Computed values

Task: estimate the r2SCAN result for the Ba2Zr6O13(001) surface (C2/m) (Zr termination above O and O).
Answer: outward shift δz of outer Zr atoms with respect to mid-slab 0.00 Å

Task: estimate the r2SCAN result for the FeCr2S4(100) surface (C2/m) (a half layer of Fe termination above 2 S).
Answer: outward shift δz of outer Fe atoms with respect to mid-slab -0.47 Å

Q: What does r2SCAN give for the Mg5In6Sn(011) surface (Immm) (a half layer of Sn termination above In)?
A: The outward shift δz of outer Sn atoms with respect to mid-slab is -0.21 Å.

Task: estimate the r²SCAN+rVV10 result for the Gd6FeBi2(10-10) surface (P-62m) (Gd termination above Bi).
Answer: outward shift δz of outer Gd atoms with respect to mid-slab -0.32 Å

Task: estimate the r2SCAN result for the KCu4As2(10-11) surface (R-3m) (a half layer of K termination above Cu).
Answer: outward shift δz of outer K atoms with respect to mid-slab 0.17 Å

Task: estimate the r2SCAN result for the V2C(010) surface (Pbcn) (V2C termination above V2C).
Answer: outward shift δz of outer V atoms with respect to mid-slab -0.07 Å and outward shift δz of outer C atoms with respect to mid-slab -0.10 Å

Q: What does r²SCAN+U+rVV10 give for the MnSb2F12(011) surface (P-1) (F termination above F and F)?
A: The outward shift δz of outer F atoms with respect to mid-slab is 0.59 Å.

Task: estimate the r2SCAN result for the (102) surface of ZrCuSi2 (P4/nmm) (ending in CuSi over Zr).
Answer: outward shift δz of outer Cu atoms with respect to mid-slab -0.06 Å and outward shift δz of outer Si atoms with respect to mid-slab -0.21 Å

Q: What does r2SCAN give for the Lu6Ge4O17(001) surface (P2/c) (Lu termination above O and O)?
A: The outward shift δz of outer Lu atoms with respect to mid-slab is -0.39 Å.

Task: estimate the r2SCAN result for the Ca5AgO6(10-1) surface (C2/m) (O termination above Ca5AgO4).
Answer: outward shift δz of outer O atoms with respect to mid-slab 0.03 Å

Task: estimate the r²SCAN+rVV10 result for the C3H12Li2N6O7S(001) surface (C2/c) (a half layer of H termination above a half layer of H, HON, H, N, Li, H2O, C3O3N2S, H2O, Li, N, H, HON and 2 H).
Answer: outward shift δz of outer H atoms with respect to mid-slab 0.15 Å

Q: What does r2SCAN give for the full-Heusler Co2VSn(111) surface (a half layer of V termination above Co)?
A: The outward shift δz of outer V atoms with respect to mid-slab is -0.20 Å.